{"formula": "beta-silicon carbide", "case": "vanadium substituting for Si, 3C polytype, charge 0, spin 1/2, about D2d symmetry, nucleus: Si with 4 C at 1.87 to 1.89 Å, 3.1 Å from the atom with the most spin, mean of 8 alike", "xc": "HSE06", "remark": "the isotropic part lacks core polarization", "isotropic ²⁹Si hyperfine coupling a [MHz]": -24.3, "axial ²⁹Si hyperfine coupling b (A∥ = a + 2b) [MHz]": -1.54}
{"formula": "beta-gallium oxide", "case": "Fe substituting for Ga paired with Li substituting for Ga, charge 0, spin 5/2, on the Ga site with 4 O at a mean 1.84 Å and the Ga site with 6 O at a mean 2.00 Å, about C1 symmetry, nucleus: Li with 4 O at 1.81 to 2.00 Å, part of the defect, 3.27 Å from the atom with the most spin", "xc": "PBEsol on HSE06 geometries", "remark": "not a gapped ground state in this method", "isotropic ⁷Li hyperfine coupling a [MHz]": -0.13, "axial ⁷Li hyperfine coupling b (A∥ = a + 2b) [MHz]": -0.48, "quadrupole coupling eQVzz/h of ⁷Li [MHz]": 0.14, "net spin on the atom (in its Voronoi cell) [electrons]": 0.002}
{"formula": "surface reaction Zn(C₂H₅)₂(ads) + WOF₄(ads) → Zn(C₂H₅)₂F(ads) + WOF₃(ads) on W(110)", "xc": "harmonic transition-state theory on rev-vdW-DF2", "remark": "this method missed its lab check on barriers; an adsorbate has partly split; only an estimate, as no saddle converged; further bonds break past the saddle", "log10 of the backward rate constant in s⁻¹ (300 °C, per site at unit coverages)": -11.8}
{"formula": "pristine Pt(111)", "case": "C atom (bonded to N and 2 C, and to Pt of the surface) of intact adsorbed aniline, coverage 0.94 per nm²", "xc": "r2SCAN+rVV10", "bond length C-N [Å]": 1.35, "shortest bond length C-C [Å]": 1.44, "longest bond length C-C [Å]": 1.47, "bond length C-Pt (to the surface) [Å]": 2.48, "height above the adsorbate-free surface's top heavy atom [Å]": 2.3}